Simulation summary

## 15R-ZnS (R3m), +2.4% uniaxial strain along [11-20]
PBEsol+U results
calculated direct band gap: 2.440 eV
experiment: unstrained ZnS (zinc blende, F-43m): band gap 3.68 eV (direct, bulk)

## KLi2SeCl (I4mm)
PET-OMAD-S (machine-learned potential) results
minimum optical phonon frequency ω$_{min}$ at the Γ point (imaginary modes negative): 77.13 cm⁻¹

## hexagonal Pt$_2$B (#194)
r²SCAN+SOC results
cell volume per atom: 13 Å^3/atom

## cubic Cr$_3$TiN$_4$ (#221)
DFT (r2SCAN) results
remark: not the ground state
cell volume per atom: 9 Å^3/atom